First-principles data

r²SCAN run on wurtzite CdS (space group P63mc), (11-20) surface, 8.4 Å film finished: calculated lowest direct bandgap = 2.291 eV [observed: bulk CdS (P63mc): band gap = 2.53 eV (298 K)]